| Compound | Space group | Case | Method | Remark | Result |
|---|---|---|---|---|---|
| antipolar Pbca Hf0.5Zr0.5O2 (100) slab in vacuum (6 cation layers) | - | indexing cell: 10.0 × 5.2 × 5.1 Å, cation order: alternating Hf/Zr planes, biaxial strain: +1.5%, adsorbates: none | HSE06 on r²SCAN+rVV10 geometries | not checked against measurements; it may have no barrier to the lower form; only metastable | specific surface energy (mean of both faces, relative to the equally strained crystal) 1.75 J m⁻²; energy relative to the unstrained bulk monoclinic (P21/c) phase 574.4 meV per cation; absolute electrostatic potential energy difference between the vacuum regions on either side of the slab 0.00 eV |
| fluorinated monoclinic HfO2(-111), with 18.3 F per nm² | - | C atom (bonded to 2 F and C; one of 2 alike) of intact adsorbed hexafluorobutadiene, coverage 0.76 per nm² | r²SCAN ΔSCF on r²SCAN+rVV10 geometries | not checked against measurements; the surface is metastable, as it has a lower form | ΔEB(C 1s) relative to C coordinated by 2 F and one C in C4F6 gas -0.46 eV; ΔBE_initial-state(C 1s) vs. C bonded to 2 F and C in C4F6(g) 0.42 eV; relaxation contribution to the C 1s chemical shift, referenced to carbon bonded to 2 F and one C in the free C4F6 molecule -0.88 eV |
| As2Se3 glass | - | reaction As-Se + NH3 → As-NH2 + H-Se of one molecule with one As-Se bond, before the molecule arrives, at one 2.46 Å bond selected for its low-energy transition state, attacked As coordinated to 3 Se, leaving Se to 2 As at 91° to that bond | r²SCAN+rVV10 | a learned potential made the glass | partial charge of the attacked arsenic from Bader analysis 0.50 e; Bader charge of the leaving selenium -0.35 e |
| MgZn3Se4 | P-43m | Ge on Zn's site, an ordered alloy | r²SCAN | - | number of unpaired electrons (q = +2) 0.0; number of unpaired electrons (q = +1) 1; number of unpaired electrons (q = 0) 0.0; μ_Ge in the PAW sphere at defect charge state q = +1 0.16 μB |
| zinc blende SiGe | - | (Sn_{Ge}–F_{i}) defect complex, an ordered alloy, charge +1, C1 but nearly Cs symmetry, local vibrational mode: the highest of 5 found about its light atoms, mainly a stretch of Si-F | r²SCAN | the defect has a further local mode, which wasn't calculated | Δω_harm (²⁸Si→³⁰Si, one Si at 1.68 Å from defect F) -7.5 cm^-1 |
| amorphous InGaZnO4 of low density (5.53 g/cm³) | - | O vacancy holding one H (charge 0; as H on metal; the missing O was bonded to 2 In, 1 Ga and 1 Zn; nearest metals Ga at 1.8 Å, In at 2.0 Å, In at 2.5 Å, Zn at 2.6 Å and In at 3.2 Å) | HSE06 | not checked against measurements; a learned potential made the glass | ΔE vs. the mean of the q+1 and q−1 charge states (state q never stable if ΔE > 0) 1.14 eV |
| amorphous HfO2 between TiN(001) electrodes | - | Hf atom (bonded to 6 O at 2.01 to 2.78 Å, 1 F at 2.14 Å and 1 N at 2.73 Å; bonded to the added F; 2.8 Å into the amorphous HfO2 from the electrode's outer plane) at F on O's site (2.0 Å into the amorphous HfO2 from the electrode's outer plane) in a stack | LAK ΔSCF on r²SCAN geometries | atoms' shifts narrowly missed their lab check; one small model of the interface; the stack has a lower, rebuilt form; without the defect, a final state screened by an electron from the metal, up to 1 eV under the poorly screened one; a final state screened by an electron from the metal, up to 1 eV under the poorly screened one; the frozen core made Hf's shifts 21% too large in test molecules | change in the same atom's Hf 4f binding energy on introducing the defect 0.23 eV |
| 2H-tungsten diselenide | - | (V_{W}–H_{i}) defect complex, 2H polytype, at the measured lattice, charge -2, Cs but nearly C2v symmetry, local vibrational mode: the 2nd highest of 3, an asymmetric W-H-W stretch | PBEsol | - | harmonic wavenumber ν̃ 1166 cm^-1 |